First-principles data

* Ni4AuGa in C2/m, no. 12: DFT-r2SCAN saturation magnetic polarisation Js 0.24 T, electron spin polarisation at εF -63 %